| crystal | method | remark | result |
|---|---|---|---|
| Fm-3m SrS(100)/Pnnm FeAs2(101) heterostructure | r2SCAN+rVV10 with HSE06 band edges | - | VBO (SrS relative to FeAs2) -1.29 eV; CBO (SrS relative to FeAs2) 0.802 eV |
| Pm-3m BaZrO3(100)/Fm-3m PbS(100) heterostructure | r2SCAN+rVV10 with HSE06 band edges | - | VBO (BaZrO3 relative to PbS) -2.33 eV; CBO (BaZrO3 relative to PbS) 1.90 eV |
| Pbca HfO2(001) on Pnna GeAsSe(001) | r2SCAN+rVV10 | - | work of separation (WoS) 0.383 J m-2; minimum distance across the interface d_min 2.71 Å; interface dipole barrier 1.28 eV |
| F-43m CuCl(110) on Ia-3 Dy2O3(110) | r2SCAN+rVV10 | - | work of separation (WoS) 1.18 J m-2; minimum distance across the interface d_min 1.85 Å; interface dipole barrier 2.69 eV |
| Fm-3m LiF(100) on P-4m2 InGaAs2(112) [zincblende (110)] | r2SCAN+rVV10 | - | work of separation (WoS) 0.188 J m-2; minimum distance across the interface d_min 2.48 Å; interface dipole barrier -1.10 eV |
| Pm-3m BaMoO3(110) on Fd-3m Lu2Sn2O7(110) | r2SCAN+rVV10 with HSE06 band edges | this method failed a lab check: a barrier's change between two metals on one substrate | electron injection barrier 0.716 eV; hole injection barrier 3.74 eV |
| F-43m SiGe(110) grown on P2_13 RuSi(110) | r2SCAN+rVV10 | - | work of separation (WoS) 2.73 J m-2; minimum distance across the interface d_min 2.37 Å; interface dipole barrier -0.466 eV |
| Fm-3m BaF2(111)/P-1 HfZrO4(001) [baddeleyite (001)] heterostructure | r2SCAN+rVV10 with HSE06 band edges | - | VBO (BaF2 relative to HfZrO4) -3.11 eV; CBO (BaF2 relative to HfZrO4) 0.352 eV |